A surface Zn atom (bonded to 3 O, and to S of the adsorbate; level with the adsorbate-free surface's top heavy atom) beside intact adsorbed EtSH on unfunctionalized (101̄0) face of ZnO in the wurtzite structure (coverage 0.75 × 10¹⁴ cm⁻²) was studied in r²SCAN ΔSCF on r²SCAN+rVV10 geometries (remark: its lab check passed, but had no case like this; at best metastable, as a reacted form is lower), where its E_B(Zn 2p3/2) − E_B(substrate Zn 2p3/2) equals 0.34 eV, its initial-state component of the Zn 2p3/2 binding energy shift with respect to the substrate line equals 0.44 eV and its final-state term of ΔE_B(Zn 2p3/2) relative to the substrate peak equals -0.10 eV.